Calculated properties

We ran transition-state theory on rev-vdW-DF2//r2SCAN+rVV10 (no better than guessing on published processes) on the initial uptake of RuO4 after the inhibitor 1,2,4-triazole (100 Pa; a layer with a one-molecule gap in each cell wherever it stays) on pristine TiN(100) compared to amorphous Si₃N₄ bearing NH₂ (4.3 nm⁻²) and NH (4.3 nm⁻²) (p_precursor = 10 Pa) (remark: this method missed its lab check on sticking probabilities; first steps on ideal surfaces, not a film's selectivity; one patch of a glass that a learned potential made; the slab has a lower form; this approach missed its lab check on selectivity; uptake on TiN(100) may be too high) and found that its orders of magnitude in uptake-rate ratio, TiN(100) over Si₃N₄, at 150 °C is 9.5 and its orders of magnitude in uptake-rate ratio, TiN(100) over Si₃N₄, at 250 °C is 9.0.